Simulation summary

Formula, Symmetry, Case, Method, Result
ordered Zr0.5Ti0.5Se2, -, "free-standing 2D crystal, under an in-plane biaxial strain of -1%", PET-OMAD-S (machine-learned potential), "energy relative to the unstrained cell 1.614 meV/atom; mean in-plane stress, positive in tension -0.706 N/m"
ordered AlAs0.5Sb0.5, P-4m2, -, r²SCAN, elastic constant C13 46.96 GPa; elastic constant C33 99.64 GPa; elastic constant C44 47.97 GPa
AsHg2I, R3m, -, GGA-PBE, volume 36.7 Å³ per atom
CoSiV, Pnma, "biaxial ε∥ = -0.5%, (001) plane", GGA-PBE, longest distance from Co to its first shell of neighbours 2.275 Å; strain normal to the (001) plane 0.381 %
Co2GeNi2Si3, Pm, -, r²SCAN, density of states within about 0.2 eV of the Fermi level 0.356 states/eV per atom
Ag2CoCu, P-6m2, -, GGA-PBE, mean Fermi velocity 4.517 10⁵ m/s; spin polarisation near the Fermi level -54.12 %; largest spin moment on one atom 1.815 μB
Bi2Te3, -, sheet, GGA-PBE, ionization potential 5.43 eV
Fe3Mn3Sn2, P-6m2, "biaxial ε∥ = -3%, (0001) plane", MACE-MPA-0 (machine-learned potential), "energy relative to the unstrained cell 18.42 meV/atom; mean in-plane stress, positive in tension -7.419 GPa"
Br6CdCs2Pb, P4/mmm, "biaxial ε∥ = +1.5%, (100) plane", HSE06@PBE, theoretical smallest direct gap 2.654 eV
Hf3Si3N8, C2, -, GGA-PBEsol, mean electron mass 0.63 electron masses
ordered Mg0.4Zn0.6O, R-3m, at 3 GPa, GGA-PBE, lattice constant a 3.025 Å; lattice constant c 37.04 Å; density 5.513 g/cm³; mean distance to the nearest neighbour 2.131 Å; shortest distance from O to its first shell of neighbours 2.108 Å; longest distance from O to its first shell of neighbours 2.160 Å
delafossite CuO2Y, R-3m, -, GGA-PBE, volume 15.6 Å³ per atom